DFT results

4H-silicon carbide (P63mc), O-S pair (O_i–S_C), 4H, quasi-cubic C site, q = +1, S = 1/2, approx. C1 symmetry; hybrid DFT (HSE06) (remark: this charge is never the stable one); sum of C atomic spin populations 0.78 electrons; sum of O atomic spin populations 0.12 electrons; sum of S atomic spin populations 0.00 electrons; sum of Si atomic spin populations 0.10 electrons